At the GAM level, a neutral Ti monovacancy (V_Ti) (site 1 of 2) in MnPt12Ti3 (space group P4/mmm, #123) (32-atom cell) shows a density of states within about 0.4 eV of the Fermi level of 0.652 states/eV per atom, a spin polarisation near the Fermi level of 6.94 %, a net spin moment of the cell of 9.621 μB and a largest spin moment on one atom of 4.058 μB.
At the GGA-PBEsol level, Ag3Ba5 (space group P63/mcm, #193) shows a density of states within about 0.4 eV of the Fermi level of 0.961 states/eV per atom.